DFT results

[r²SCAN with HSE06 band edges] CaF2 [Fm-3m], S on F's site, in the growth that favours it most, with chemical potentials relative to the elements of 0 eV for S and -3.91 eV for F (remark: not checked against measurements): defect formation energy at the valence band maximum (q = +2) = -2.69 eV, defect formation energy at the valence band maximum (q = +1) = -0.08 eV, defect formation energy at the valence band maximum (q = 0) = 3.58 eV, defect formation energy at the valence band maximum (q = -1) = 8.41 eV, midgap formation energy = 3.58 eV
[r²SCAN+rVV10] P42/nmc tetragonal Hf0.5Zr0.5O2 containing 3.12% titanium on the metal sites, relaxed lattice parameters and positions (zero stress), one Zr16Hf15TiO64 SQS, no configurational averaging: cell volume normalised by the number of cation sites = 33.21 Å³
[rev-vdW-DF2//r²SCAN+rVV10] restructured a-SiO2 with F after adsorption of 5.5 HF molecules per nm², reaction HF(g) → HF(surface, split or whole), simulation cell with a 1.45 nm² cross-section parallel to the surface (remark: not checked against measurements; a rebuilt layer, which a real surface needn't reach; one patch of a glass that a learned potential made): average ΔE of reaction over the coverage range from zero to the present coverage = -0.70 eV, mean energy change of the reaction on going from 4.1 nm⁻² to this coverage = -0.78 eV
[r2SCAN] wurtzite ZnO with 33.3% Be on the cation sublattice, relaxed lattice parameters and positions (zero stress), one Zn32Be16O48 SQS, no configurational averaging (remark: not checked against measurements): c-axis longitudinal acoustic velocity with piezoelectric stiffening = 7.02 km/s
[a collision-limit estimate on PBE0-D3(BJ)] gas-phase reaction HfFCl3 → HfCl3 + F (remark: not checked against measurements): log₁₀ of the upper-bound high-pressure-limit rate coefficient in s⁻¹ at 200 °C = -54.2, log₁₀ of the upper-bound high-pressure-limit rate coefficient in s⁻¹ at 300 °C = -41.8, log₁₀ of the upper-bound high-pressure-limit rate coefficient in s⁻¹ at 400 °C = -33.1
[LAK on r²SCAN geometries] melt-quenched amorphous InGaZnO4 (quench rate 270 K/ps), O atom (bonded to 2 In and 1 Ga; 3.05 Å from the defect) at interstitial H (charge -1; as a hydroxyl; nearest metals In at 2.7 Å, In at 2.8 Å, Ga at 3.2 Å, In at 3.5 Å and Zn at 3.5 Å) (remark: such values missed their lab check; a learned potential made the glass; it may ionize in a larger cell; metals trap two of the electrons, and in HSE06 such forms are almost never as stable as charge +1): ¹⁷O quadrupole coupling C_Q (eQV_zz/h) = 4.94 MHz
[r²SCAN-D4//ωB97X-D3(BJ)] gas-phase dissociative electron attachment e⁻ + TiCl3(StBu) → TiCl3⁻ + StBu (remark: not checked against measurements): thermochemical threshold E_th(0 K) = 1.14 eV
[ωB97M-V//ωB97X-D3(BJ)] I-loss channel forming GeBr2⁻ in DEA to gaseous GeBr2I (remark: not checked against measurements): thermochemical threshold E_th(0 K) = -0.86 eV
[transition-state theory on optB88-vdW//r²SCAN+rVV10] bare TiN(100), phenol adsorbed, 1.16 nm² cell, gas at 10 Pa (remark: not checked against measurements): base-10 logarithm of the equilibrium fractional coverage of the intact adsorbate at 250 °C, without reactions = -3.4
[ωB97M-V//r²SCAN+rVV10] NH2/NH-terminated β-Si3N4(0001) (6.0 and 6.0 nm⁻², respectively), etch step (*N)SiF3 + HF(g) + NH3(g) → *NH + NH3(g) + SiF4(g) (HF breaking the last Si-N back bond, with NH3 as the proton's relay; once the site has reacted with 2 HF; the site also has a dative bond), simulation cell with a 1.50 nm² cross-section parallel to the surface (remark: r2SCAN+rVV10 missed its lab check on barriers; the reference surface relaxed to a lower form): activation energy from the adsorbed state = 0.90 eV, apparent activation barrier relative to the separated reactants = -0.26 eV, reverse activation energy from the adsorbed products = 1.61 eV, effective activation energy E_a,eff (largest uphill climb from any state to a later one, desorption included) = 1.36 eV
[DD-RSH-CAM] ZrO2 [Pca21, no. 29], F_O center, 4a site, nearest neighbours 3 Zr + 1 O, d_avg = 2.23 Å (remark: this method missed its lab check): ε(+1/0) − E_v = 5.80 eV, E_c − ε(+1/0) = 0.67 eV
[r²SCAN-D4//ωB97X-D3(BJ)] e + TiCl → Ti+ + Cl- + e (ion-pair production, gas phase) (remark: not checked against measurements): thermochemical threshold E_th(0 K) = 7.70 eV
[r²SCAN+rVV10] monoclinic P21/c Hf0.5Zr0.5O2 with 6.25% cation-site Lu doping and 1.56% of O sites vacant for charge compensation, 0% biaxial strain relative to the polar phase's (001) plane, lowest-energy orientation for this phase, one Hf15Zr15Lu2O63 SQS cell: ρ = 8.092 g/cm³, effective polar phonon wavenumber = 346 cm^-1
[r2SCAN] amorphous indium gallium zinc oxide with an atomic ratio of In:Ga:Zn = 1:3:2, O atom (bonded to 1 In, 1 Ga and 1 Zn; 3.79 Å from the defect) at interstitial H (charge -1; as a hydroxyl; nearest metals Ga at 2.4 Å, Zn at 2.6 Å, In at 3.0 Å, Ga at 3.1 Å and Zn at 3.3 Å) (remark: not checked against measurements; a learned potential made the glass; metals trap two of the electrons, and in HSE06 such forms are almost never as stable as charge +1; includes a lasting rearrangement of the glass; without the cell's charged background, about 0.2 eV higher per unit of positive charge; with the core hole its sign may differ): ΔE_B(O 1s, initial state) with respect to the pristine-film O average = -0.12 eV, initial-state oxygen 1s core-electron binding energy minus that of the same atom without the defect = -0.04 eV
[rev-vdW-DF2] SiHI3 adsorbed on RhSi(011) (MnP type, b < a < c setting) with Si termination (remark: some starts fell apart, so it may be short-lived): nearest-neighbour I_ads–Rh_surf distance = 3.00 angstrom, d_max(I-Si) within the adsorbate = 2.49 angstrom, d(Si–H) in the adsorbate = 1.49 angstrom
[harmonic transition-state theory on r²SCAN+rVV10//rev-vdW-DF2] cyclo[C(CCH2)CHCHCHCH]* → cyclo[C(CCH2)CCHCHCH]* + H* on Ru/Si-terminated CsCl-type RuSi(110) (remark: the same calculation in rev-vdW-DF2 missed its lab check on barriers; the barrier may be too low, as DFT didn't follow the whole path): log10 of the forward rate constant in s⁻¹ at 200 °C = 3.9, log10 of the forward rate constant in s⁻¹ at 300 °C = 5.7, log10 of the forward rate constant in s⁻¹ at 400 °C = 6.9, log10 of the reverse rate constant in s⁻¹ at 300 °C, per site at unit coverages = 3.0, log10 of the reactive sticking coefficient at 300 °C = 0.0